Computed values

SG4 gives lead on the gold site (Pb_{Au}) (next to 9 Au and 3 Sn) in zeta′-Au5Sn (1 of 20 replaced) (remark: doubtful) a density of states within about 0.4 eV of the Fermi level of 0.292 states/eV per atom.